Task: estimate the DFT-HSE06 result for a neutral Ag-on-Cu antisite (next to 6 Ag and 5 Cu) in Ag3Cu4 (P1) (35-atom cell, Cu-rich) (remark: doubtful: it includes the strain energy of another functional's geometry).
Answer: formation energy 0.08 eV

Task: estimate the r2SCAN+rVV10 result for Cd2Zn2SSe3 (Amm2).
Answer: calculated largest gap near E_F 1.289 eV and calculated E_LUMO − E_HOMO 1.289 eV